{"formula": "m-HfO2 (001) slab in vacuum (P21/c, 3 cation layers)", "case": "no adsorbates", "xc": "r²SCAN+rVV10", "remark": "not checked against measurements; it may have no barrier to the lower form; only metastable", "average bond length in cation layer 1 from the surface with the higher vacuum level [Å]": 2.055, "average bond length in cation layer 2 from the surface with the higher vacuum level [Å]": 2.115, "average bond length in cation layer 3 from the surface with the higher vacuum level [Å]": 2.051}
{"formula": "W (110), bare", "case": "inhibitor layer of 1,3-dimethylimidazol-2-ylidene (bound by IMe → C5H7N2* + ½ H2), 1.48 nm² supercell", "xc": "rev-vdW-DF2//r²SCAN+rVV10", "remark": "r2SCAN+rVV10 missed its lab check on layers' densities and losses", "coverage-dependent reaction energy per added molecule (0 to 0.7 molecules per nm²) [eV]": -3.02, "coverage-dependent reaction energy per added molecule (0.7 to 1.3 molecules per nm²) [eV]": -3.05, "coverage-dependent reaction energy per added molecule (1.3 to 2 molecules per nm²) [eV]": -2.15, "coverage-dependent reaction energy per added molecule (2 to 2.7 molecules per nm²) [eV]": -1.41}
{"formula": "zb-ZnO:Sr with Sr on 8.33% of cation sites", "case": "stress-free, Zn44Sr4O48 SQS supercell, one configuration", "xc": "HSE06 on r²SCAN+rVV10 geometries", "remark": "not checked against measurements", "energy relative to the wurtzite-type (B4) structure [meV per formula unit]": 27.3}
{"formula": "Ge(100)-(2×1), with one OH and one H on each dimer, and every OH on the same side of the row", "case": "C atom (in C3H9Si; bonded to 3 H and Si; one of 3 alike) of reacted SiMe3Cl (split into C3H9Si (on O) and Cl (with no bond to the surface)), coverage 0.78 per nm²", "xc": "r²SCAN on r²SCAN+rVV10 geometries", "remark": "other products may be lower", "net Bader charge of the carbon atom in the ground state [e]": -0.81, "q_Bader(C) with the core hole (hole charge included) [e]": -1.43, "gain in QTAIM electron population of the adsorbate due to the core hole (exaggerates the charge transfer)": 0.10, "initial-state C 1s CLS range over like atoms (max − min) [eV]": 0.20}
{"formula": "gas-phase dissociative electron attachment e⁻ + ZnMe(OtBu) → ZnMe⁻ + OtBu", "xc": "PBE0-D3(BJ)//ωB97X-D3(BJ)", "remark": "not checked against measurements", "thermochemical reaction threshold ΔE(0 K) [eV]": 2.90}
{"formula": "Ta2O5 glass", "case": "one N2 molecule, lowest-energy site in one cell, centered 2.29 Å from the nearest atom of the pristine glass, shortest contact N–O 2.47 Å", "xc": "rev-vdW-DF2 on r²SCAN+rVV10 geometries", "remark": "not checked against measurements; a learned potential made the glass", "insertion energy (from the gas phase, negative when bound) [eV]": 0.83}
{"formula": "NEt3 adsorbed on Si(100)-(2×1), with one OH and one H on each dimer, and every OH on the same side of the row", "case": "adsorbed without dissociation, 0.85/nm²", "xc": "r²SCAN+rVV10", "deformation energy of the surface [eV]": 0.32, "distortion energy of the adsorbate, E_dist,ads [eV]": 0.04, "ΔE_int of the deformed adsorbate and slab [eV]": -1.24, "Ec^nl contribution to E_ads [eV]": -0.35}
{"formula": "isolated neutral B–B atom pair", "case": "lowest potential curve found, separated-atom asymptote set to zero", "xc": "scalar-relativistic PBE0", "remark": "not checked against measurements", "potential energy of interaction with the atoms 0.05 Å apart [eV]": 5358.1, "potential energy of interaction with the atoms 0.07 Å apart [eV]": 3455.5, "potential energy of interaction with the atoms 0.1 Å apart [eV]": 2107.8, "potential energy of interaction with the atoms 0.125 Å apart [eV]": 1516.3, "potential energy of interaction with the atoms 0.15 Å apart [eV]": 1138.9, "potential energy of interaction with the atoms 0.2 Å apart [eV]": 691.1}
{"formula": "Ni2Ta9S6", "sg": "#189", "case": "DFT-r2SCAN optimised crystal structure", "xc": "PBEsol", "ρ₀λ product along a (constant mean free path approximation) [×10⁻¹⁶ Ω m²]": 145, "ρ₀λ product along c (constant mean free path approximation) [×10⁻¹⁶ Ω m²]": 22.1, "ratio λ/⟨σ⟩ of mean free path to direction-averaged conductivity (constant λ) [×10⁻¹⁶ Ω m²]": 50.8}
{"formula": "a 2-atom Pt cluster on monolayer MoS2", "case": "unreacted with the surface", "xc": "r²SCAN+rVV10", "remark": "this method missed its lab check", "energy of the heaped or upright form less the flat-lying form [eV]": 0.69}
{"formula": "Ir_2 on low-temperature (α) cristobalite SiO2(101), 4.9 Cl·nm⁻²", "case": "most stable three-dimensional or standing geometry", "xc": "r²SCAN+rVV10", "smallest Ir-Ir separation within the cluster [Å]": 2.21, "nearest-neighbour distance to surface O [Å]": 2.37, "Q_Bader of the cluster [e]": -0.01, "Hirshfeld net spin population N↑ − N↓ of the cluster [μB]": 3.8, "adhesion energy from a single-point free-cluster reference at the supported geometry (positive if bound) [eV]": 0.80}
{"formula": "Ru(CH3)Cl(CO)3* + H* -> RuCl(CO)3* + CH4* on Ru (0001)", "xc": "harmonic transition-state theory on r²SCAN+rVV10//rev-vdW-DF2", "remark": "the same calculation in rev-vdW-DF2 missed its lab check on barriers; a much lower path may exist", "base-10 logarithm of the per-site forward rate constant in s⁻¹ at 200 °C and unit coverages": -1.3, "base-10 logarithm of the per-site forward rate constant in s⁻¹ at 300 °C and unit coverages": 1.3, "base-10 logarithm of the per-site forward rate constant in s⁻¹ at 400 °C and unit coverages": 3.1, "log₁₀(k_−1/s⁻¹), reverse step, per site with θ = 1 for each reacting adsorbate, T = 300 °C": -3.0}
{"formula": "amorphous multicomponent oxide with In, Ga and Zn cations in a mole ratio of 3:2:1", "case": "In atom (bonded to 4 O; to 5 O without the defect; 2.63 Å from the defect) at an O vacancy (charge 0; the missing O was bonded to 2 In, 1 Ga and 1 Zn; nearest metals Zn at 1.7 Å, Ga at 1.7 Å, In at 2.6 Å, In at 3.0 Å and In at 3.7 Å)", "xc": "r2SCAN", "remark": "not checked against measurements; a learned potential made the glass; with the core hole its sign may differ", "ΔEB(In 1s, initial state) with respect to the pristine-film In average [eV]": 0.56, "initial-state In 1s core-level binding energy shift relative to the same atom in the defect-free structure [eV]": 0.20}
{"formula": "beta-Si3N4", "sg": "P63/m", "case": "Nb on Si's site, net spin 2 μB at charge -1 and 1 μB at charge -2", "xc": "DD-r²SCAN", "remark": "such values missed their lab check", "vertical photoluminescence energy for electron capture at charge -1 [eV]": 0.16, "vertical absorption energy for exciting an electron from the defect at charge -2 to the conduction band [eV]": 2.35, "vertical luminescence energy for valence-band hole capture, initial defect charge -2 [eV]": 4.60, "E_opt (vertical), hole photoionization to the valence band from charge -1 [eV]": 6.79}
{"formula": "borophosphosilicate glass with three B and two P to 14 Si (modelled as Si28B6P4O75)", "case": "reaction P=O + H2O → P(OH)-OH of one molecule with one P=O bond, at one 1.46 Å bond picked for a low product, with the attacked P bonded to 4 O, and the double bond's O to 1 P", "xc": "r²SCAN on r²SCAN+rVV10 geometries", "remark": "not checked against measurements; the glass is a bond-switching model; other bonds change too", "insertion energy of the intact molecule from the gas phase to a site beside the bond in the empty glass [eV]": -0.84}
{"formula": "splitting of CoH(PF3)* into co-products CoH* and PF3* on the (0001) face of cobalt", "xc": "harmonic transition-state theory on optB88-vdW//rev-vdW-DF2", "remark": "the same calculation in rev-vdW-DF2 missed its lab check on barriers", "log₁₀(k_−1/s⁻¹), reverse step, per site with θ = 1 for each reacting adsorbate, T = 300 °C": 9.1}